Task: estimate the PBEsol on r2SCAN geometries result for vacancy-mediated migration of In in MoN (Pnma) (substituting for Mo, with an Mo vacancy partner, cell setting b < c < a) (remark: not checked against measurements; the perfect host can distort, which makes this less sure; a structure wasn't relaxed in its final electronic state; activation energies built on it missed their lab check).
Answer: migration barrier (along [010]) 3.53 eV, upper bound on the migration barrier (within the (100) plane) 3.70 eV, upper bound on the migration barrier (in all three dimensions) 3.84 eV and top of the highest hop in which the guest moves (above the lowest guest-vacancy pair) 0.62 eV

Task: estimate the PBEsol result for diffusion of the pair of substitutional Zn and a vacancy on Ru sites along the Σ3 (111)[1-10] symmetric tilt grain boundary in CsCl-type RuAl (remark: not checked against measurements).
Answer: migration barrier (along [1-10]) 2.73 eV, migration barrier (along [11-2]) 2.73 eV, migration barrier in the easiest direction minus the bulk's 0.31 eV and migration barrier in the easiest direction minus the bulk's, plus the segregation energy -0.81 eV

Q: What does optB86b-vdW on r2SCAN geometries give for vacancy-mediated migration of Ti in AlOs (Pm-3m) (begun from Ti on an Os site and an Os vacancy, lowest pair configuration with Ti relocated to an Al site) (remark: not checked against measurements; an upper bound; activation energies built on it missed their lab check)?
A: The migration barrier (in all three dimensions) is 3.13 eV and the top of the highest hop in which the guest moves (above the lowest guest-vacancy pair) is 1.75 eV.

Task: estimate the optB86b-vdW on r2SCAN geometries result for Ta migration by the vacancy mechanism in IrAl (Pm-3m) (on Al's site, paired with a vacancy of Al) (remark: not checked against measurements; activation energies built on it missed their lab check).
Answer: migration barrier (in all three dimensions) 3.70 eV and top of the highest hop in which the guest moves (above the lowest guest-vacancy pair) 3.70 eV

Task: estimate the optB86b-vdW on r2SCAN geometries result for vacancy-mediated migration of Ge in Nb4N3 (I4/mmm) (on the Nb sublattice, in a pair with one Nb vacancy) (remark: not checked against measurements; activation energies built on it missed their lab check).
Answer: migration barrier (within the (001) plane) 3.37 eV, upper bound on the migration barrier (in all three dimensions) 3.92 eV and top of the highest hop in which the guest moves (above the lowest guest-vacancy pair) 2.22 eV

Task: estimate the r2SCAN result for vacancy-mediated Ag diffusion on the Ta sublattice in theta-TaN (path: the lowest for long-range travel within one plane) (remark: not checked against measurements).
Answer: migration barrier 3.10 eV, migration volume (positive if pressure raises the barrier) 0.8 Å³, slope of the migration barrier with tensile biaxial strain in the (001) plane -62 meV/%, slope of the migration barrier with tensile strain under uniaxial stress along [100] (minimum over orientations) -75 meV/% and slope of the migration barrier with tensile strain under uniaxial stress along [100] (maximum over orientations) 70 meV/%

Q: What does r2SCAN give for Ti migration by the interstitial mechanism in Ta5N6 (P63/mcm) (remark: not checked against measurements; the ideal crystal is unstable in this method; a lower path may be missing; may be a little too low, as the path may rely on the cell's periodic images)?
A: The migration barrier (within the (001) plane) is 4.12 eV, the upper bound on the migration barrier (in all three dimensions) is 7.35 eV and the solution energy at the highest saddle (against bulk Ti) is 3.90 eV.

Q: What does PBEsol on r2SCAN geometries give for In_i migration in Ni2Si (Pnma) (cell setting with b < a < c) (remark: not checked against measurements)?
A: The migration barrier (along [010]) is 1.87 eV, the migration barrier (in all three dimensions) is 2.02 eV and the solution energy at the highest saddle (against bulk In) is 6.91 eV.

Task: estimate the HSE06 result for N migration by the interstitial mechanism in HfSiO4 (I41/amd) (path: the lowest for long-range travel, charge +3) (remark: not checked against measurements).
Answer: migration barrier 2.61 eV, migration volume (positive if pressure raises the barrier) 2.1 Å³, slope of the migration barrier with tensile biaxial strain in the (001) plane 13 meV/%, slope of the migration barrier with tensile strain under uniaxial stress along [100] (minimum over orientations) -28 meV/% and slope of the migration barrier with tensile strain under uniaxial stress along [100] (maximum over orientations) 41 meV/%

Q: What does PBEsol give for diffusion of the pair of substitutional La and a vacancy on Hf sites along the (100) twin boundary in monoclinic HfO2 (defect charge state -5) (remark: the same calculation in r2SCAN missed its lab check; no finite-size charge correction)?
A: The migration barrier (along [010]) is 3.51 eV, the migration barrier (along [001]) is 3.45 eV and the migration barrier in the easiest direction minus the bulk's is 0.06 eV.

Task: estimate the r2SCAN result for Sb migration by the vacancy mechanism in TiSi2 (Fddd) (on Si's site, paired with a vacancy of Si, axes a < b < c) (remark: not checked against measurements; activation energies built on it missed their lab check).
Answer: migration barrier (within the (001) plane) 0.94 eV, upper bound on the migration barrier (in all three dimensions) 1.03 eV and top of the highest hop in which the guest moves (above the lowest guest-vacancy pair) 0.74 eV

Task: estimate the optB86b-vdW on r2SCAN geometries result for Mn migration by the vacancy mechanism in NbC (Fm-3m) (on Nb's site, paired with a vacancy of Nb) (remark: not checked against measurements; activation energies built on it missed their lab check).
Answer: migration barrier (in all three dimensions) 4.41 eV and top of the highest hop in which the guest moves (above the lowest guest-vacancy pair) 2.29 eV

Q: What does PBEsol give for diffusion of the interstitial O along the coincidence interface of Al-terminated θ-CuAl2(001) with O-terminated α-quartz SiO2(0001) (3:5 heterointerface supercell, azimuthal angle 15°, misfit strain of 3.5% and -0.4% accommodated in SiO2) (remark: the same calculation in r2SCAN missed its lab check; an idealized interface)?
A: The migration barrier (along [010]) is 2.08 eV, the migration barrier (along [-100]) is 2.08 eV, the migration barrier in the easiest direction minus the bulk's is 0.89 eV and the migration barrier in the easiest direction minus the bulk's, plus the segregation energy is -0.11 eV.

Task: estimate the PBEsol result for a single tungsten atom adsorbed on the Si-terminated (112) facet of C11b-structured WSi2 (as-cleaved surface cell kept, top atoms shifted to the lowest minimum found) (remark: the same calculation in r2SCAN missed its lab check on pure metals' adatoms; its lowest form is W on Si's site plus Si adatom; a lower path may exist; may depend on the cell's size; this form of the face wouldn't be stable in equilibrium).
Answer: migration barrier (along [11-1]) 1.56 eV, saddle-point energy relative to the unreconstructed defect (along [11-1]) 1.43 eV, migration barrier (across [11-1]) 1.32 eV and saddle-point energy relative to the unreconstructed defect (across [11-1]) 1.19 eV

Task: estimate the r2SCAN result for V migration by the interstitial mechanism in IrSi (Pnma) (axes b < a < c) (remark: not checked against measurements).
Answer: migration barrier (in all three dimensions) 1.65 eV and solution energy at the highest saddle (against bulk V) 3.19 eV

Task: estimate the r2SCAN result for vacancy-mediated migration of Ta in WC (P-6m2) (on the W sublattice, in a pair with one W vacancy) (remark: not checked against measurements; activation energies built on it missed their lab check).
Answer: migration barrier (within the (001) plane) 3.98 eV, upper bound on the migration barrier (in all three dimensions) 4.09 eV and top of the highest hop in which the guest moves (above the lowest guest-vacancy pair) 3.17 eV